## Cs₂PoI₄ [I4/mmm, no. 139]
r2SCAN+rVV10 results
mean electron mass: 0.57 m_e

## Sr₂YCu₃O₆ [P4/mmm, no. 123]
r2SCAN meta-GGA results
mean electron mass: 1.00 m_e

## BeCl₂·4H₂O [P2₁/c, no. 14]
r2SCAN+rVV10 results
mean electron mass: 0.47 m_e

## Cs2CoO3 [Cmce]
r2SCAN+U results
mean electron mass: 14.00 m_e

## MgSeO₃ [Pnma, no. 62]
r2SCAN meta-GGA results
mean electron mass: 1.30 m_e

## NaRa3RuO6 [R-3c]
r2SCAN meta-GGA results
mean electron mass: 19.00 m_e

## Rb2LiGaBi2 [Ibam]
r2SCAN+rVV10 results
mean electron mass: 0.71 m_e

## VF3 [C2/c]
r2SCAN+U results
mean electron mass: 8.80 m_e

## Sr2ZnRhO6 [I4/m]
r2SCAN meta-GGA results
mean electron mass: 1.60 m_e

## Rb₂TlNbCl₆ [I4/m, no. 87]
r2SCAN+rVV10 results
mean electron mass: 4.40 m_e

## CsNaHfSe₃ [Cmcm, no. 63]
r2SCAN+rVV10 results
mean electron mass: 0.56 m_e

## NaNpPo₂ [R3̄m, no. 166]
r2SCAN+rVV10 results
mean electron mass: 0.36 m_e

## LaDy₃S₆ [P2₁/m, no. 11]
r2SCAN meta-GGA results
mean electron mass: 0.73 m_e

## FeSO4 [Pnma]
r2SCAN+U results
mean electron mass: 32.00 m_e

## ZnS [P3m1, no. 156]
HSE06 + spin-orbit coupling results
mean electron mass: 0.25 m_e
measured: ZnS (hexagonal (C6v)): electron mass = 0.28 m_e (single crystal)

## NaHg₂Cl₅ [P1, no. 1]
r2SCAN+rVV10 results
mean electron mass: 0.57 m_e

## K3GdAs2S8 [C2/c]
r2SCAN+rVV10 results
mean electron mass: 1.10 m_e

## Ba₂VS₄ [P2₁/m, no. 11]
r2SCAN+rVV10 results
mean electron mass: 3.70 m_e

## C₆H₅NO₂S₃ [P2₁/c, no. 14]
r2SCAN+rVV10 results
mean electron mass: 13.00 m_e

## K4LiCu3F12 [Im-3m]
r2SCAN meta-GGA results
mean electron mass: 0.43 m_e

## Cs₂AgIrF₆ [Fm3̄m, no. 225]
r2SCAN meta-GGA results
mean electron mass: 0.82 m_e

## Tl₃PaTe₄ [Cmmm, no. 65]
r2SCAN+rVV10 results
mean electron mass: 6.20 m_e

## Cs₃OsN₃ [P6₃/m, no. 176]
r2SCAN+rVV10 results
mean electron mass: 4.30 m_e

## TiF3 [Cmmm]
r2SCAN+U results
mean electron mass: 2.60 m_e

## RbNaZnTe₂ [C2/c, no. 15]
r2SCAN+rVV10 results
mean electron mass: 0.22 m_e

## BaH2 [P63/mmc]
r2SCAN meta-GGA results
mean electron mass: 0.44 m_e

## BaUS3 [Imma]
r2SCAN+rVV10 results
mean electron mass: 1.80 m_e

## NaPb2ICl4 [C2/m]
r2SCAN+rVV10 results
mean electron mass: 0.59 m_e

## Ba₅Ta₂O₁₀ [Cmc2₁, no. 36]
r2SCAN meta-GGA results
mean electron mass: 0.93 m_e

## Sr₄Rh₂HfO₉ [P321, no. 150]
r2SCAN meta-GGA results
mean electron mass: 7.50 m_e

## MgC₂ [P4₂/mnm, no. 136]
r2SCAN meta-GGA results
mean electron mass: 0.44 m_e

## Cs₆ZnCl₈ [R3̄, no. 148]
r2SCAN+rVV10 results
mean electron mass: 0.57 m_e